Computed values

HSE run on platinum telluride PtTe2 (space group P-3m1, no. 164), Al_Pt, 1/9 substitution (remark: doubtful: it includes the strain energy of another functional's geometry) finished: substitution energy E_sub = 0.21 eV
PET-MAD-S 1.6 (machine-learned potential) run on intermetallic LaRh6Sn4 (space group P-6m2, no. 187), Pb_Sn (9-fold site), 1/12 substitution finished: substitution energy E_sub = 1.28 eV
GGA-PBEsol run on palladium nickel germanide PdNiGe (space group P4/nmm, no. 129), As_Ge, 1/8 substitution finished: substitution energy E_sub = 0.53 eV
GGA-PBEsol run on zinc-blende ZnS (space group F-43m, no. 216), Te_Zn, 1/16 substitution finished: substitution energy E_sub = 3.73 eV
r²SCAN run on Pt4Ni2GeSi2 (space group Pm, no. 6), In_Si (site 2 of 2), 1/8 substitution finished: substitution energy E_sub = 1.79 eV
BEEF-vdW run on Hf4C2SbAs (space group P-6m2), Ti substituting for Hf (site 1 of 2), 1 in 16 finished: substitution energy E_sub = 0.33 eV
PET-OMat-S (machine-learned potential) run on MoNi2Si3 (space group R3m), W substituting for Mo, 1 in 4 finished: substitution energy E_sub = 0.41 eV
r²SCAN+rVV10 run on CaNi3Al2 (space group P6/mmm), Ba substituting for Ca, 1 in 6 finished: substitution energy E_sub = 1.27 eV
r²SCAN run on intermetallic NiAl7 (space group Fm-3m, no. 225), Cu_Ni, 1/4 substitution finished: substitution energy E_sub = 0.57 eV
TM run on MgPtCu4 (space group F-43m), In substituting for Mg, 1 in 4 (remark: doubtful: the cell isn't fully relaxed) finished: substitution energy E_sub = 0.34 eV
MS0 run on InGa2BAs4 (space group R3m, no. 160), Hg_In, 1/4 substitution (remark: doubtful: it includes the strain energy of another functional's geometry) finished: substitution energy E_sub = 0.48 eV
r²SCAN run on In8P7As (space group Pmmm), Ru substituting for In (site 1 of 4), 1 in 16 finished: substitution energy E_sub = 0.32 eV
r²SCAN+D3(BJ)+SOC run on SnSSe (space group F-43m, no. 216), Br_S, 1/16 substitution (remark: doubtful: it includes the strain energy of another functional's geometry) finished: substitution energy E_sub = -0.39 eV
HSE run on barium niobium oxide BaNbO3 (space group P6_3/mmc, no. 194), vanadium-on-niobium substitution, 1/8 substitution (remark: doubtful: it includes the strain energy of another functional's geometry) finished: substitution energy E_sub = -0.58 eV
r²SCAN run on Sc4C2SbP (space group P-6m2, no. 187), Sn_Sb, 1/4 substitution (remark: doubtful) finished: substitution energy E_sub = 0.29 eV
GGA-PBEsol run on AuInSn (space group F-43m), Hg substituting for In, 1 in 8 finished: substitution energy E_sub = 0.22 eV